DFT results

Within DFT (r2SCAN), niobium mononitride (space group Fm-3m) (compression ∥ [100], all other σij = 0) (remark: in r2SCAN the structure is unstable, or nearly so, even before it's strained) is found to have a length of the most stretched Nb–N bond at 22% compressive strain of 2.425 Å, a length of the most stretched Nb–N bond at 23% compressive strain of 2.457 Å, a length of the most stretched Nb–N bond at 23.5% compressive strain of 2.474 Å, a length of the most stretched Nb–N bond at 24% compressive strain of 2.504 Å, a length of the most stretched Nb–N bond at 24.9% compressive strain of 2.549 Å and a length of the most stretched Nb–N bond at 26% compressive strain of 2.602 Å.